Calculated properties

Task: estimate the r2SCAN ΔSCF result for a Zn atom (neighbours O at 1.90, 1.99, 2.02, 2.21 and 2.36 Å; nearest metal Ga at 2.78 Å) in low-density non-crystalline InGaZnO$_4$ (mass density 5.53 g/cm³) (quenched, defect-free, sample ID 5) (remark: not checked against measurements; a learned potential made the glass).
Answer: core-electron binding energy shift ΔCEBE of Zn 2p from the Zn mean in the defect-free film 0.09 eV